- AgCu2 in C2/m, No. 12: optB86b-vdW (remark: doubtful: it includes the strain energy of another functional's geometry) heat of formation 0.1 eV per atom
- PbPtH6 in R-3m, No. 166: r2SCAN calculated Eg^dir 3.365 eV
- BaTlO6I in P312: HSE06 volume 17 Å³ per atom
- WMoGeSi3 in P4mm, +0.75% biaxial strain in the (001) plane: PBEsol volume 14 Å³ per atom
- NbTi3Si2 in Cmcm, No. 63: HSE12s calculated energy gap 0.0 eV
- SrPdBr6 in R-3: PBEsol+DMFT largest persistent d-electron local moment in the paramagnet 0.022 Bohr magnetons, maximum short-time (τ = 0) d-shell moment 1.012 Bohr magnetons
- Zr3S4Te2 in P3m1, No. 156: r²SCAN+D3(BJ) a-axis lattice constant 3.762 angstrom, c 18.59 angstrom, mass per unit volume 4.790 g/cm³, mean nearest-neighbour distance 2.637 angstrom
- CdAgPS4 in I-4, No. 82: r2SCAN volume 24 Å³ per atom